First-principles data

Compound & Symmetry & Case & Theory & Remark & Result \\
\hline
pair of neutral Mn and La atoms in vacuum & - & lowest-energy state found, separate α and β spatial orbitals & scalar-relativistic Hartree-Fock & unlike r2SCAN's & net number of unpaired electrons at 0.4 Å 2; net number of unpaired electrons at 0.45 Å 2; net number of unpaired electrons at 1.3 Å 2; net number of unpaired electrons at 1.4 Å 2; net number of unpaired electrons at 1.5 Å 2 \\
SiClF* → SiF* + Cl* on Ni/Si-terminated NiSi(111) & - & - & harmonic transition-state theory on rev-vdW-DF2 & this method missed its lab check on barriers; no saddle, as the path falls straight to the products & 200 °C forward rate constant, log10(k/s⁻¹) 9.9; 300 °C forward rate constant, log10(k/s⁻¹) 10.3; 400 °C forward rate constant, log10(k/s⁻¹) 10.6; common logarithm of the rate constant of the back reaction in s⁻¹ per site, at 300 °C and unit coverages 4.0 \\
amorphous Si$_{40}$C$_{44}$H$_{60}$ (SiC:H, [H] = 42 at.%) & - & reaction Si-H + HCl → Si-Cl + H2 of one molecule with one Si-H bond, at one 1.48 Å bond picked as typical, with the attacked Si bonded to H at 1.48, C at 1.92, C at 1.93 and C at 2.03 Å, and the leaving H to 1 Si, with the molecule beside it, before it reacts & r²SCAN+rVV10 & the glass is a bond-switching model & Bader charge on Si at the site of attack 2.58 e; QTAIM charge of the leaving H atom -0.66 e; Bader effective charge of the Cl atom originating from the molecule -0.37 e; net Bader charge on the transferring H 0.32 e \\
a-SiO$_{2}$ (4.1 OH/nm²) & - & band of the rock of CH3 bonded to Si (the highest in wavenumber of 3 such; 2 modes per cell) at the reacting site before the step O-H* + O-SiMe2(NMe2)* → (O)2SiMe2* + HNMe2 (earlier: SiMe2(NMe2)2 binds at O-H and loses NMe2 as HNMe2), computational cell 1.5 nm² in area & DFT (PBEsol) & not checked against measurements; one small patch, and a learned potential made the glass & infrared intensity per cell for polarization perpendicular to the surface 46 km/mol \\
gaseous CrCl & - & name: chromium monochloride & r²SCAN-D4//ωB97X-D3(BJ) & not checked against measurements & vertical ionization energy 8.55 eV; IE_ad 8.47 eV; VEA 1.10 eV \\
a-InGaZnO$_{4}$ model prepared by cooling at 270 K/ps & - & In atom (bonded to 6 O; 3.86 Å from the defect) at an O vacancy (charge +2; the missing O was bonded to 1 In and 3 Zn; nearest metals Zn at 1.9 Å, Zn at 2.1 Å, In at 2.6 Å, Zn at 2.9 Å and Ga at 3.3 Å) & DFT (r2SCAN) & such values missed their lab check, which had only other elements; a learned potential made the glass; includes a lasting rearrangement of the glass & C_Q (e²qQ/h) of ¹¹⁵In -98 MHz; quadrupolar asymmetry 0.48 \\
4H-silicon carbide & - & Re substitutional on Si (Re$_{\mathrm{Si}}$), at the h site of Si, total magnetic moment 1 μ_B for q = 0 and 0 μ_B for q = -1 & HISS & such values missed their lab check & reorganization energy in charge state 0, from the optimized geometry of charge state -1 0.27 eV; mean number of phonons emitted (Huang–Rhys factor) on relaxing in charge state 0 from the charge -1 geometry 4.4; ħω_eff, charge state q = 0, along the 0/-1 configuration coordinate 49 meV; reorganization energy in charge state -1, from the optimized geometry of charge state 0 0.25 eV; mean number of phonons emitted (Huang–Rhys factor) on relaxing in charge state -1 from the charge 0 geometry 4.2; ħω_eff, charge state q = -1, along the 0/-1 configuration coordinate 47 meV \\
rutile GeO2 & P42/mnm & vacancy on O's site, charge +2, no free-carrier scattering, averaged over directions & r²SCAN + T-matrix and Boltzmann transport & this method missed its lab check on dopants that give free carriers; the defect's scattering is probably a little low; a lower structure may have been missed; this charge state may not be the stable one & threshold defect concentration (10% decrease in lattice thermal conductivity κ$_{lat}$, 300 K) 3.7e+19 cm^-3; threshold defect concentration (50% decrease in lattice thermal conductivity κ$_{lat}$, 300 K) 5.4e+20 cm^-3 \\
Si(110), with one H on each top Si atom & - & etch step (*Si)(*SiH)2SiH + HCl(g) → (*Si)(*SiH)2SiCl + H2(g) (HCl replacing H), 1.25 nm² cell & HSE06-D3(BJ)//r²SCAN+rVV10 with a CCSD(T) cluster correction & not checked against measurements & energy of adsorption before reaction (negative = favourable) -0.12 eV; E(separated products) − E(separated reactants) -0.78 eV; reaction energy ΔE$_{r}$ (free reactants to adsorbed products, desorption excluded) -0.06 eV \\
In–P bond cleavage in InCl$_{2}$(H$_{2}$O)-PH$_{2}$ (a cluster model of InP) by H$_{3}$PO$_{4}$ in aqueous solution & - & 1 M etchant, 3 more waters treated explicitly, bond from the metal to the incoming group forms first & LC-ωPBE-D3(BJ)/SMD//B3LYP-D4 & this method missed its lab check; includes the metal's uptake of water; the metal may hold too few waters & Gibbs free energy of the product complex relative to the separated reactants at 25 °C -8.6 kJ/mol \\
hexagonal gallium(III) nitride & - & F–P defect pair (F$_{\mathrm{N}}$–P$_{\mathrm{N}}$), ground-state configuration in each charge state & hybrid DFT (HSE06) & its two charges lie on unlike sites or axes; not checked against measurements & (2+/0) defect level above the top of the valence band 2.29 eV; pressure coefficient of ε(+2/0) − E$_{V}$ -4 meV/GPa; pressure coefficient of the energy separation from the (+2/0) level up to the CBM 42 meV/GPa \\
bare hexagonal La2O3(0001) & - & C atom (in C3H9Si; bonded to 3 H and Si; one of 2 alike) of the adsorbed product of the step SiMe3(NMe2) → SiMe3* + NMe2*, coverage 0.83 per nm² & r²SCAN ΔSCF on r²SCAN+rVV10 geometries & not checked against measurements; the product may have lower forms & initial-state shift ΔE$_{init}$(C 1s) relative to C bonded to 3 H and Si in a free Me3SiNMe2 molecule 0.25 eV \\
rock salt scandium phosphide & #225 & crystal structure from r2SCAN & DFT (r2SCAN) & - & ρ₀λ product (constant mean free path approximation) 49.1 ×10⁻¹⁶ Ω m² \\
wurtzite Al0.75Sc0.25N with Zn on 18.8% of the cation sites and compensating vacancies on 6.25% of the N sites & - & stress-free, one quasi-random Al27Sc12Zn9N45 cell & r²SCAN+rVV10 & - & volume per cation site 23.42 Å3; c/a 1.546; average internal parameter u 0.4010 \\
the reaction cyclo[CH2CH2CH2CH2CH2CH]* → cyclo[CH2CH2CH2CH2CHCH]* + H* on Ru(10-11) & - & - & rev-vdW-DF2 & - & stretched C-H bond length in the TS geometry (bond breaking) 1.47 angstrom; magnitude of the TS imaginary frequency with the slab atoms held fixed 714 cm⁻¹; net Bader charge of the adsorbate at the transition state -0.18 e; zero-point energy correction to the forward activation energy -0.11 eV \\
gas-phase dissociative electron attachment e⁻ + Si(OH)(OEt) → Si(OH)⁻ + OEt & - & - & r²SCAN-D4//ωB97X-D3(BJ) & not checked against measurements; a structure keeps a stray imaginary mode & thermodynamic threshold (T = 0 K) 3.96 eV \\